{"formula": "amorphous InGaZnO4 with 6.9 OH per nm²", "case": "surface Ga atom (bonded to 4 O, and to N of the adsorbate; 1.0 Å below the adsorbate-free surface's top heavy atom) beside intact adsorbed SiH3(NMe2), coverage 0.86 per nm²", "xc": "r2SCAN ΔSCF on r2SCAN+rVV10 geometries", "remark": "its lab check passed, but had no case like this; one small patch, and a learned potential made the glass; the surface is metastable, as it has a lower form; partly dissociated, with a bond stretched by over 18%", "ΔEB(Ga 2p3/2) relative to the substrate line [eV]": 0.20, "Ga 2p3/2 initial-state shift vs. the substrate line [eV]": -0.09, "core-hole screening contribution to the Ga 2p3/2 BE shift relative to the substrate signal [eV]": 0.29}